First-principles data

Formula; Symmetry; Case; Method; Result
tetragonal CsRbNiH4; I-4m2; lattice parameters set to CsRbPdH4 values; r²SCAN; theoretical minimum vertical band gap 1.472 eV
Rb2MgHgF6; Fm-3m; -; r²SCAN; theoretical minimum vertical band gap 3.726 eV
diindium pentatelluride(II); C2/c; -; LDA; theoretical minimum vertical band gap 0.723 eV
tetragonal Hg2CdSTe2; I-4m2; lattice parameters set to Hg2ZnSTe2 values; HSE06; theoretical minimum vertical band gap 0.665 eV
cubic Rb2InBiBr6; Fm-3m; lattice parameters set to Rb2InBiI6 values; HSE06; "theoretical minimum vertical band gap 2.471 eV; median ħω of optical transitions 5.400 eV"
monoclinic AgTeO3; P2_1/m; -; HSE06; theoretical minimum vertical band gap 2.611 eV
Al8P2As4BiSb; I-42m; -; r²SCAN; theoretical minimum vertical band gap 1.192 eV
monoclinic CaS2O5; C2/c; lattice parameters set to CaSe2O5 values; r²SCAN; theoretical minimum vertical band gap 4.148 eV